According to GGA-PBEsol, Sr4Ti3O10 (I4/mmm) (+4.5% shear strain between [110] and [001]) has a total energy per atom referenced to zero strain of 6.834 meV atom⁻¹ and a shear stress of 3.895 GPa.

According to SevenNet-0 (machine-learned potential), In6AlSb7 (R3m) (+1.5% uniaxial strain along [1-100], other dimensions held) has a total energy per atom referenced to zero strain of 1.445 meV atom⁻¹ and a uniaxial tensile stress (negative in compression) of 0.861 GPa.

At the N12 level, RbPbBi (P63mc, #186) (under biaxial strain of +3% in the (11-20) plane) shows a total energy per atom referenced to zero strain of 6.222 meV atom⁻¹ and a mean in-plane stress σ∥ (positive = tensile) of 0.776 GPa.

According to MACE-MPA-0 (machine-learned potential), CsCuBr3 (I4/mmm, #139) ([001] axis strained by +2.4%, remaining dimensions unchanged) has a total energy per atom referenced to zero strain of 1.080 meV atom⁻¹ and a uniaxial tensile stress (negative in compression) of 0.404 GPa.

At the SevenNet-l3i5 (machine-learned potential) level, TiRuNi3Al3 (Amm2, #38) (-1.6% [100] uniaxial strain) shows a total energy per atom referenced to zero strain of 1.276 meV atom⁻¹ and a uniaxial tensile stress (negative in compression) of -1.855 GPa.

According to GGA-PBEsol, Ba3SrMg2Si4O14 (Cm) (+3% uniaxial strain along [010]) has a total energy per atom referenced to zero strain of 4.939 meV atom⁻¹ and a uniaxial tensile stress (negative in compression) of 3.705 GPa.

According to SevenNet-0 (machine-learned potential), VCu8 (I4/mmm, #139) ([001] axis strained by +4.5%, remaining dimensions unchanged) (remark: not the ground state) has a total energy per atom referenced to zero strain of 11.31 meV atom⁻¹ and a uniaxial tensile stress (negative in compression) of 6.288 GPa.

According to r²SCAN, Ca3SiO (Imma, #74) (-1% [010] uniaxial strain) has a total energy per atom referenced to zero strain of 0.923 meV atom⁻¹ and a uniaxial tensile stress (negative in compression) of -1.305 GPa.